First-principles data

Formula	Symmetry	Theory	Result
scheelite-type ZrSiO4	-	DFT (r2SCAN)	mean Bader charge (Zr) 2.76 e; mean Bader charge (Si) 3.32 e; mean Bader charge (O) -1.52 e
RbAgFe2Br8	P-3, no. 147	r2SCAN+U+rVV10	mean Bader charge (Rb) 0.89 e; mean Bader charge (Ag) 0.57 e; mean Bader charge (Fe) 1.40 e; mean Bader charge (Br) -0.53 e
YbMn2Ge2	I4/mmm, no. 139	DFT (r2SCAN)	mean Bader charge (Yb) 1.44 e; mean Bader charge (Mn) 0.43 e; mean Bader charge (Ge) -1.15 e
Zn3InGa2	C2/m	DFT (r2SCAN)	mean Bader charge (Zn) 0.03 e; mean Bader charge (In) 0.30 e; mean Bader charge (Ga) -0.19 e
SrPd5Au7	Imm2	DFT (r2SCAN)	mean Bader charge (Sr) 1.50 e; mean Bader charge (Pd) -0.05 e; mean Bader charge (Au) -0.18 e
Hf4Fe2Bi5	P2/m, no. 10	r2SCAN+rVV10	mean Bader charge (Hf) 1.35 e; mean Bader charge (Fe) -1.16 e; mean Bader charge (Bi) -0.61 e
RaSrYNbO6	C2/c, no. 15	DFT (r2SCAN)	mean Bader charge (Ra) 1.60 e; mean Bader charge (Sr) 1.65 e; mean Bader charge (Y) 2.21 e; mean Bader charge (Nb) 2.86 e; mean Bader charge (O) -1.39 e
Fr3InSb2	Ibam, no. 72	r2SCAN+rVV10	mean Bader charge (Fr) 0.68 e; mean Bader charge (In) 0.39 e; mean Bader charge (Sb) -1.21 e
Sc3NiSi2	Pnma, no. 62	DFT (r2SCAN)	mean Bader charge (Sc) 1.52 e; mean Bader charge (Ni) -1.24 e; mean Bader charge (Si) -1.67 e
NdCr2B6	Immm, no. 71	DFT (r2SCAN)	mean Bader charge (Nd) 1.54 e; mean Bader charge (Cr) 0.96 e; mean Bader charge (B) -0.58 e
Nb14ZnSn	P4/mmm, no. 123	DFT (r2SCAN)	mean Bader charge (Nb) 0.11 e; mean Bader charge (Zn) -0.62 e; mean Bader charge (Sn) -0.92 e
Zr2TiPt9	P4/mmm	DFT (r2SCAN)	mean Bader charge (Zr) 1.96 e; mean Bader charge (Ti) 1.70 e; mean Bader charge (Pt) -0.62 e
LaRh2P2	P4/nmm	DFT (r2SCAN)	mean Bader charge (La) 1.59 e; mean Bader charge (Rh) -0.36 e; mean Bader charge (P) -0.44 e
Cu3AuIn	Imma, no. 74	DFT (r2SCAN)	mean Bader charge (Cu) 0.04 e; mean Bader charge (Au) -0.69 e; mean Bader charge (In) 0.58 e
K3CrPu3S8	R-3m, no. 166	r2SCAN+rVV10	mean Bader charge (K) 0.81 e; mean Bader charge (Cr) 1.43 e; mean Bader charge (Pu) 1.87 e; mean Bader charge (S) -1.19 e
BiGa2AlS6	C2/c	DFT (r2SCAN)	mean Bader charge (Bi) 1.45 e; mean Bader charge (Ga) 1.35 e; mean Bader charge (Al) 2.33 e; mean Bader charge (S) -1.08 e
Na4Mn2(P2O7)F6	P2/c	r2SCAN+U	mean Bader charge (Na) 0.91 e; mean Bader charge (Mn) 2.00 e; mean Bader charge (P) 3.86 e; mean Bader charge (O) -1.54 e; mean Bader charge (F) -0.76 e
Fe4Al3B2	P4/mmm, no. 123	DFT (r2SCAN)	mean Bader charge (Fe) -0.92 e; mean Bader charge (Al) 1.90 e; mean Bader charge (B) -1.01 e
CaNiRhAs2	I-4m2, no. 119	DFT (r2SCAN)	mean Bader charge (Ca) 1.43 e; mean Bader charge (Ni) 0.02 e; mean Bader charge (Rh) -0.48 e; mean Bader charge (As) -0.48 e
Ag3IO6	C2/m, no. 12	DFT (r2SCAN)	mean Bader charge (Ag) 0.93 e; mean Bader charge (I) 3.50 e; mean Bader charge (O) -1.05 e
LiCmCl4	I4_1/a, no. 88	DFT (r2SCAN)	mean Bader charge (Li) 0.91 e; mean Bader charge (Cm) 2.11 e; mean Bader charge (Cl) -0.75 e
YCoAg	Cmcm, no. 63	DFT (r2SCAN)	mean Bader charge (Y) 1.64 e; mean Bader charge (Co) -0.97 e; mean Bader charge (Ag) -0.67 e
C9H4Br3N	P21/c	r2SCAN+rVV10	mean Bader charge (C) 0.11 e; mean Bader charge (H) 0.10 e; mean Bader charge (N) -1.27 e; mean Bader charge (Br) -0.06 e
Ni4Ge3As9	Cm, no. 8	DFT (r2SCAN)	mean Bader charge (Ni) -0.02 e; mean Bader charge (Ge) 0.18 e; mean Bader charge (As) -0.05 e
PtTi2Se6	C2/m, no. 12	r2SCAN+rVV10	mean Bader charge (Pt) 0.17 e; mean Bader charge (Ti) 1.73 e; mean Bader charge (Se) -0.60 e
Ti2AlN	R-3m, no. 166	DFT (r2SCAN)	mean Bader charge (Ti) 1.37 e; mean Bader charge (Al) -0.87 e; mean Bader charge (N) -1.88 e
Sr6IrN	C2/m	r2SCAN+rVV10	mean Bader charge (Sr) 0.79 e; mean Bader charge (Ir) -2.69 e; mean Bader charge (N) -2.04 e
Ba2CoO4	P21/c	r2SCAN+U	mean Bader charge (Ba) 1.60 e; mean Bader charge (Co) 1.66 e; mean Bader charge (O) -1.21 e
AsIO5	Cc, no. 9	DFT (r2SCAN)	mean Bader charge (As) 2.86 e; mean Bader charge (I) 2.81 e; mean Bader charge (O) -1.13 e
Tl2Pb3Br8	C2/m	r2SCAN+rVV10	mean Bader charge (Tl) 0.72 e; mean Bader charge (Pb) 1.19 e; mean Bader charge (Br) -0.63 e
KBa2CoO4	I4/mmm, no. 139	r2SCAN+U	mean Bader charge (K) 0.80 e; mean Bader charge (Ba) 1.54 e; mean Bader charge (Co) 1.30 e; mean Bader charge (O) -1.29 e
Tb2Ru3Si5	Ibam, no. 72	DFT (r2SCAN)	mean Bader charge (Tb) 1.61 e; mean Bader charge (Ru) -1.14 e; mean Bader charge (Si) 0.04 e